First-principles data

At the transition-state theory on r2SCAN+rVV10 level, the reaction O-H* + Fe(iPr-amd)2 → O-Fe(iPr-amd)* + HiPr-amd (first ligand exchange; iPr-amd = N,N'-diisopropylacetamidinato) on α-cristobalite SiO2(101) with 4.9 single silanols per nm² (1.63 nm² cell) (remark: this method missed its lab check on barriers; the products lie above the transition state) shows a log10 of the rate constant of crossing the barrier in s⁻¹ (from the adsorbed state, 100 °C) of 10.0, a log10 of the rate constant of crossing the barrier in s⁻¹ (from the adsorbed state, 200 °C) of 10.6, a log10 of the rate constant of crossing the barrier in s⁻¹ (from the adsorbed state, 300 °C) of 10.9 and a log10 of the rate constant of crossing the barrier in s⁻¹ (from the adsorbed state, 400 °C) of 11.1.